Computed values

[the study of doping limits (r2SCAN, against HSE06's band edges)] LiCuIn2Te4 (lithium copper indium telluride) in I-4: E_CBM − E_pin for n-type doping = 0.38 eV, p-type pinning level E_pin − E_VBM = 0.12 eV
[the study of adsorption in HSE06 (starting from r2SCAN+rVV10's structures)] Cs2NbSeBr5 in I4mm, (100) surface: hydrogen adsorption energy calculated with the HSE06 hybrid functional = 0.08 eV
[r²SCAN] BaMnCuAs2 (barium manganese copper arsenide) in P4/nmm, (102) slab: vacuum work function = 3.93 eV
[r²SCAN] NbNiSi (niobium nickel silicide) in Pnma, He interstitial defect: He binding energy (one added atom) = -4.30 eV, lattice volume expansion due to a single helium interstitial = 6.4 Å³, net cell magnetic moment change ΔM for one added He atom = 0.00 Bohr magnetons